{"compound": "LiCaYS3", "space_group": "C2/m, monoclinic", "method": "r2SCAN meta-GGA", "magnitude of e²qQ/h at the Ca site [MHz]": 1.36, "highest-frequency Ca NQR line [MHz]": 0.280, "EFG V_zz (Y) [×10²¹ V/m²]": 0.41, "EFG asymmetry parameter η at the Y site": 0.47}
{"compound": "PrPd2Al", "space_group": "Pnma", "method": "r2SCAN meta-GGA", "remark": "metallic, and in good metals electrons carry most of the heat", "B/G": 3.18, "longitudinal sound velocity [km/s]": 4.22, "transverse sound velocity [km/s]": 1.99, "mean acoustic wave velocity [km/s]": 2.24, "Debye temperature θ_D [K]": 247, "minimum lattice thermal conductivity [W m⁻¹ K⁻¹]": 0.63}
{"compound": "Bi14O16(SeO4)5", "space_group": "C2, monoclinic", "method": "r2SCAN meta-GGA", "E(VB) − E(VB−1) [eV]": 0.00}
{"compound": "ZrTi2NbN4", "space_group": "P2/m, monoclinic", "method": "r2SCAN meta-GGA", "magnitude of e²qQ/h at the Nb site [MHz]": 8.33, "highest-frequency Nb NQR line [MHz]": 1.32}
{"compound": "Pd5In2", "space_group": "Pnma, orthorhombic", "method": "r2SCAN meta-GGA", "4d orbital population per Pd atom (occupied states)": 9.4, "normalized first moment of the occupied Pd 4d projected density of states about E_F [eV]": -2.65, "5s orbital population per In atom (occupied states)": 1.1, "normalized first moment of the occupied In 5s projected density of states about E_F [eV]": -6.07, "5p orbital population per In atom (occupied states)": 1.9, "normalized first moment of the occupied In 5p projected density of states about E_F [eV]": -3.71}
{"compound": "Ti2Cu", "space_group": "I4/mmm, tetragonal", "method": "r2SCAN meta-GGA", "incompressibility [GPa]": 134}
{"compound": "V3CoRu2", "space_group": "P4/mmm, tetragonal", "method": "r2SCAN meta-GGA", "reflectivity (450 nm) [%]": 63, "reflectivity (550 nm) [%]": 64, "reflectivity (633 nm) [%]": 62, "reflectivity (650 nm) [%]": 61}
{"compound": "Ba3La3ScTe8", "space_group": "R-3m", "method": "r2SCAN+rVV10", "EFG V_zz (Ba) [×10²¹ V/m²]": -3.91, "EFG asymmetry parameter η at the Ba site": 0.36, "magnitude of e²qQ/h at the Ba site [MHz]": 22.3, "highest-frequency Ba NQR line [MHz]": 11.4, "EFG V_zz (La) [×10²¹ V/m²]": -2.06, "EFG asymmetry parameter η at the La site": 0.42}
{"compound": "Tl4LaY3Te8", "space_group": "R-3m, rhombohedral", "method": "r2SCAN+rVV10", "E_above_hull [meV per atom]": 5, "cohesion energy [eV per atom]": 4.18, "mass density [g/cm³]": 6.67, "heat of formation with spin-orbit effects included [eV per atom]": -1.219}
{"compound": "ScZnSi", "space_group": "P6_3/mmc, hexagonal", "method": "r2SCAN meta-GGA", "average volume per atom [Å³/atom]": 17}
{"compound": "C27H33N3O5", "space_group": "P1", "method": "r2SCAN+rVV10", "DOS effective mass m_d* of the conduction band [m0]": 5.6, "N_C (300 K) [per cm³]": 3.3e+20, "energy separation between the two lowest conduction bands [eV]": 0.34, "effective mass of a hole (m*_h) [m0]": 41, "hole DOS effective mass [m0]": 16, "effective density of states in the valence band at 300 K [per cm³]": 1.6e+21}
{"compound": "V2O2F3", "space_group": "P-1, triclinic", "method": "r2SCAN+U", "magnetization M [μB/atom]": 0.4}
{"compound": "MgPt2Zn2", "space_group": "P4/mbm, tetragonal", "method": "r2SCAN meta-GGA", "spectral width of the hyperbolic regime [eV]": 0.00, "interband ε_2 averaged over 800–2500 nm": 33}
{"compound": "CaWF6", "space_group": "R-3", "method": "r2SCAN+U", "valence-band hole effective mass within the ab plane [m0]": 29, "hole effective mass along the c axis [m0]": 11}
{"compound": "AgInSn2", "space_group": "R3m, rhombohedral", "method": "r2SCAN meta-GGA", "EFG V_zz (Ag) [×10²¹ V/m²]": 2.08, "EFG asymmetry parameter η at the Ag site": 0.00, "EFG V_zz (In) [×10²¹ V/m²]": 0.35, "EFG asymmetry parameter η at the In site": 0.00, "magnitude of e²qQ/h at the In site [MHz]": 6.61, "highest-frequency In NQR line [MHz]": 1.10}
{"compound": "Sr4Ca2Bi5", "space_group": "Ibam", "method": "r2SCAN+rVV10", "Fermi-level density of states [per eV per atom]": 0.34}